First-principles data

Task: estimate the r2SCAN and r2SCAN+rVV10 result for Sn2Te5 in C2/m.
Answer: ω$_{LO}$,max 176 cm-1